Calculated properties

Crystal; Space group; System; Method; Remark; Result
cubic perovskite SrSnO3; -; +3% isotropic strain within the (111) plane; r²SCAN; -; "hole mass (harmonic mean over directions) 1.154 m_e; energy relative to the unstrained cell 22.26 meV/atom; mean in-plane stress, positive in tension 8.825 GPa"
Ag2P2S7; No. 12; -; BEEF-vdW; -; density of states within about 0.4 eV of the Fermi level 0.572 states/eV per atom
ordered InAs0.8Sb0.2; No. 166; -; PET-OMAD-S (machine-learned potential); -; bulk modulus 62 GPa
Rb2ZnGeSe4; No. 125; -; HSE; -; calculated band gap 2.40 eV
InPbSb; P63mc; -3% biaxial strain in the (0001) plane; r²SCAN; -; "lattice constant a 4.269 Å; lattice constant c 11.67 Å; density 8.001 g/cm³; mean distance to the nearest neighbour 3.031 Å; shortest distance from Sb to its first shell of neighbours 2.992 Å; longest distance from Sb to its first shell of neighbours 3.109 Å"
C6H12N2Te4; P-1; -; rVV10; -; "shear modulus (Hill average) 7.83 GPa; Young's modulus (Hill average) 20.80 GPa; median energy of the optical transitions 2.751 eV; Poisson's ratio (Hill average) 0.328; hole mass (harmonic mean over directions) 0.893 m_e"
Rh2CoPtAl4; No. 166; -; MACE-MPA-0 (machine-learned potential); -; lowest optical phonon at the zone centre (negative if imaginary) 101.7 cm⁻¹
Os2Fe4GaSn; Amm2; -; LAK; -; "density of states within about 0.2 eV of the Fermi level 0.419 states/eV per atom; spin polarisation near the Fermi level -22.02 %; largest spin moment on one atom 2.904 μB"
NpAs2; No. 129; -; LDA+SOC; -; magnetic moment 0.72 μB/atom
KCoO2; No. 194; -; PET-OMat-S (machine-learned potential); -; bulk modulus 122 GPa
Zn2GeVP4; No. 82; -; SevenNet-0 (machine-learned potential); -; "shear modulus (Hill average) 17.88 GPa; Young's modulus (Hill average) 49.15 GPa; elastic constant C11 83.20 GPa; elastic constant C12 56.39 GPa; elastic constant C13 55.60 GPa; elastic constant C33 85.06 GPa"
LaY5As6; C2/m; -; PET-MAD-S 1.6 (machine-learned potential); without LO-TO splitting; highest zone-center phonon 204 cm-1